YScGaN3 (I4mm) (on the lattice of YScInN3) was studied in PBEsol0, where its theoretical smallest direct gap equals 1.848 eV.
InAlSb2 (R3m) (+1.5% biaxial strain in the (0001) plane, other dimensions held) was studied in SCAN, where its theoretical smallest direct gap equals 0.428 eV.
ordered Si0.5Ge0.5 (Pmna) (applied [100]–[010] shear of +4.5%) was studied in GW (G0W0 from PBE), where its theoretical smallest direct gap equals 0.869 eV.
ordered W0.25Mo0.75Te2 (Pmm2) (ε_biax = +2% in the (010) plane) was studied in PBE0@PBE, where its theoretical smallest direct gap equals 1.920 eV.